Simulation summary

CaTbScO4 (Pnma)
functional: DFT-HSE06
remark: 4f levels left out
computed minimum vertical gap between the valence and conduction bands: 5.02 eV
computed SOC-corrected band gap: 5.01 eV

orthorhombic K2PtTe2 (Immm, No. 71)
functional: DFT-HSE06
computed minimum vertical gap between the valence and conduction bands: 2.20 eV
computed SOC-corrected band gap: 1.40 eV

hexagonal Ba2AlNbO6 (barium aluminum niobate) (P63/mmc, No. 194)
functional: DFT-HSE06
computed minimum vertical gap between the valence and conduction bands: 3.05 eV
computed SOC-corrected band gap: 3.04 eV

tetragonal ordered Mg0.25Cd0.25Zn0.5Te (I-4, No. 82)
functional: DFT-HSE06
computed minimum vertical gap between the valence and conduction bands: 2.32 eV